First-principles data

With r2SCAN ΔSCF, we obtain for an oxygen–tantalum defect pair (O_Se–Ta_W) in 2H-WSe2 (2H polytype, at the measured lattice, charge -1, atom: W with 1 O at 2.07 Å and 5 Se at 2.52 to 2.54 Å, 2.1 Å from the defect) (remark: such values missed their lab check, which had only other elements) a change in tungsten 4f binding energy from its perfect-crystal value of -0.18 eV, a W 4f initial-state CLS vs. defect-free bulk of -0.17 eV and a ΔEB(W 4f) due to final-state effects (vs. the pristine host) of -0.01 eV.
With PBEsol ΔSCF on r2SCAN geometries, we obtain for Ta on W's site next to interstitial H in 2H-WS2 [P63/mmc] (2H polytype, at the measured lattice, charge 0, atom: W with 1 H at 1.83 Å and 6 S at 2.39 to 2.44 Å, 1.8 Å from the defect) (remark: such values missed their lab check, which had only other elements) a change in tungsten 4f binding energy from its perfect-crystal value of 0.32 eV.